DFT results

PBEsol predicts that the α-quartz SiO2(0001) surface (No. 152) (11.0 Å thin film) has an electron affinity (EA) of 4.73 eV. In experiments on SiO2 (phase not stated), the electron affinity is 0.9 eV.
PBE predicts that the GaAlPSb(11-20) surface (No. 156) (8.2 Å thin film) has a surface formation energy of 0.38 J/m².
PBE+D3(BJ) predicts that a nanosheet of In2SeS (No. 164) (2L) has an electron effective mass of 0.17 m_0.
PET-OMAD-S (machine-learned potential) gives Mg2SnSiN4 (No. 7) a polycrystalline shear modulus in the Voigt-Reuss-Hill approximation of 76.83 GPa, an E_VRH of 195.8 GPa and a Γ-point frequency of the computational cell's topmost phonon branch of 813.2 1/cm.
PBEsol predicts that the LaNiSi(110) surface (No. 109) (7.3 Å thin film) has an electron work function of 3.43 eV.
PBE gives the MnCo3(110) surface (No. 47) (6.1 Å thin film) (remark: doubtful) a DOS within ~0.2 eV of EF of 1.211 states/eV per atom.
MS2 predicts that Al3As2Sb (No. 119) has a cell volume per atom of 24.9 Å^3/atom.
LDA gives a neutral Ge antisite on the Si site (GeSi) (next to 3 Ge and 1 Sn) in SnGeSi (No. 156) (relative to the pure elements, supercell of 24 atoms) (remark: doubtful: it includes the strain energy of another functional's geometry) a formation energy E_f of -0.24 eV.
PBE gives Sb substituting for Te (SbTe) (next to 2 Cd and 2 Hg) in CdHgSTe (No. 3) (1 in every 6 substituted) a unit-cell edge length a of 7.827 Å, a b-axis length of 4.267 Å, a lattice constant c of 10.08 Å, a mean distance between the dopant and its 4 nearest neighbours of 2.869 Å and a change in average atomic volume of -0.799 %.
LDA gives a sheet of WTe2 a unit-cell edge length a of 3.443 Å, a b-axis length of 6.192 Å, a mean distance to the closest neighbouring atom of 2.725 Å, a thickness d from the bottommost to the topmost atom of 4.166 Å and a mean interatomic distance between tellurium and its 3 nearest neighbouring atoms of 2.746 Å.
r2SCAN+rVV10 predicts that Al4B4N7As (No. 6) has a DOS within ~0.4 eV of EF of 0.048 states/eV per atom.
PBEsol predicts that Pb substituting for Al in GaAl2As3 (C2/m) (1 in 10) has a unit-cell edge length a of 6.484 Å, a b-axis length of 11.34 Å, a lattice constant c of 3.764 Å, a mean distance between the dopant and its 6 nearest neighbours of 2.874 Å and a change in average atomic volume of 2.525 %.